Calculated properties

DFT (PBE) gives Mn2Ni3Pt3 (R-3m, no. 166) an average volume per atom of 13.5 Å3/atom.
AFQMC on cohesion (with the RPA's size correction) gives cubic perovskite cesium calcium fluoride (Pm-3m, no. 221) an auxiliary-field QMC cohesive energy E_coh of 4.78 eV atom⁻¹ and a ratio of the correlation contribution to the total cohesive energy of 26 %.
r2SCAN+rVV10 predicts that half-Heusler LiMgBi (F-43m) has an average volume per atom of 25.5 Å3/atom.
r2SCAN meta-GGA gives Be3H4F2 (P1, no. 1) a magnetic moment per atom of 0.00 μB/atom.
r2SCAN meta-GGA gives SrHf4O9 (I-4, no. 82) an average volume per atom of 12.2 Å3/atom.
DFT (PBE) gives NaCuMnS2 (P3m1, no. 156) a calculated bandgap of 0.82 eV.
r2SCAN meta-GGA gives Ce3Th2O10 (R-3m, no. 166) a magnetic moment per atom of 0.00 μB/atom.
r2SCAN meta-GGA predicts that RbFeZnP2 (Cccm, no. 66) has a FM stabilisation energy against the most favourable competing order of -415 meV per magnetic atom.
r2SCAN meta-GGA predicts that NaFe2Ni3 (P6/mmm) has a crystal density of 6.24 g/cm³, a signed distance to the hull of all other phases (positive above) of 293 meV atom⁻¹, an E_coh of 3.85 eV atom⁻¹ and an electronic density of states at the Fermi level N(E_F) of 0.74 per eV per atom.
r2SCAN+rVV10 gives PbSnTe2 (R-3m, no. 166) a rigidity modulus of 30 GPa and an E-modulus of 73 GPa.
r2SCAN+rVV10 predicts that Cu3S8 (R-3, no. 148) has a magnetic moment per atom of 0.00 μB/atom.
r2SCAN+rVV10 predicts that RbBeP (Cmce, no. 64) has a rigidity modulus of 23 GPa and an E-modulus of 58 GPa.
r2SCAN+rVV10 gives Ag2FeCl4 (Cmmm, no. 65) a max. atomic moment of 3.56 μ_B, a J_s of 0.00 T and a FM stabilisation energy against the most favourable competing order of -3 meV per magnetic atom.
r2SCAN+rVV10 predicts that Cs3PdH3 (P4/mmm, no. 123) has an average volume per atom of 27.5 Å3/atom.
Measurements on PtO2 (phase not stated) find a formation enthalpy of -0.464 eV/atom (298 K). DFT (PBE) gives platinum dioxide (P-3m1, no. 164) a formation enthalpy of -0.48 eV atom⁻¹.
r2SCAN+U gives Ag2Fe3O2F7 (Ima2, no. 46) a calculated bandgap of 2.14 eV.
r2SCAN meta-GGA gives LaCeNi4As4 (P4/mmm) a crystal density of 7.95 g/cm³, a signed distance to the hull of all other phases (positive above) of 36 meV atom⁻¹, an E_coh of 4.67 eV atom⁻¹ and an electronic density of states at the Fermi level N(E_F) of 0.74 per eV per atom.
DFT (PBE) predicts that Ca3Ir4Si4 (I-43m, no. 217) has a formation enthalpy of -0.87 eV atom⁻¹.
DFT (PBE) gives BaCuZn3P3 (Cmc21) a calculated bandgap of 0.00 eV.
r2SCAN meta-GGA gives CaTi6O13 (P-1, no. 2) a magnetic moment per atom of 0.00 μB/atom.
HSE06 hybrid DFT gives Na2CaHfF8 (I-4, no. 82) a calculated E_g^dir of 9.38 eV.
DFT (PBEsol) gives Th2OsN4 (I4/mmm, no. 139) a calculated bandgap of 0.00 eV.
DFT (PBE) predicts that ThURh2 (F-43m) has a magnetic moment per atom of 0.00 μB/atom.
r2SCAN+rVV10 gives TlBiO2 (P2/c, no. 13) a rigidity modulus of 16 GPa and an E-modulus of 40 GPa.
r2SCAN meta-GGA gives Cs3Au3Sb2 (Cmme, no. 67) a calculated bandgap of 1.28 eV.
r2SCAN meta-GGA predicts that UTa2B6 (P6/mmm, no. 191) has a bulk elastic modulus of 271 GPa.
rev-vdW-DF2 predicts that IrTeI (P3m1, no. 156) has a magnetic moment per atom of 0.00 μB/atom.
r2SCAN+rVV10 gives ZnSi(OH)6 (Pc, no. 7) a crystal density of 3.41 g/cm³, a signed distance to the hull of all other phases (positive above) of 14 meV atom⁻¹ and an E_coh of 4.26 eV atom⁻¹.
DFT (PBE) gives Ca3BiN (P63/mmc) (no spin) a crystal density of 4.49 g/cm³ and an E_coh of 3.69 eV atom⁻¹.
Experiment gives ZrAl (Cmcm) a density of 5.022 g/cm³ (X-ray density). DFT (PBEsol) predicts that ZrAl (R-3m, no. 166) has a crystal density of 5.26 g/cm³ and an electronic density of states at the Fermi level N(E_F) of 0.47 per eV per atom.
HSE06 hybrid DFT predicts that sodium diselenide (P-6m2, no. 187) has a calculated E_g^dir of 1.53 eV.
r2SCAN+rVV10 gives CsSnI3 (C2/m) a calculated bandgap of 2.55 eV.